Simulation summary

compound, case, theory, remark, specific resistance added to the clean boundary's [fΩ m²], specific resistance [fΩ m²], mean electron reflection probability [%], Landauer conductance per area [×10¹⁵ S/m²]
Ti at the Σ9 (221)[1-10] symmetric tilt grain boundary in bcc Mo, "substituted for Mo, areal solute concentration 1.12 atoms/nm²", LAK + Landauer transport, the same calculation in r2SCAN missed its lab check on pure metals' clean boundaries; may not be converged, -0.092, 0.852, 49.5, 0.5811
C solute at the bcc W Σ3 (110) twist boundary, "solute in interstitial positions, 1.17 per nm² of boundary area", PBEsol + Landauer transport, the same calculation in r2SCAN missed its lab check on pure metals' clean boundaries; the functionals differ widely on the added resistance; may not be converged, -0.080, 1.27, 52.9, 0.4170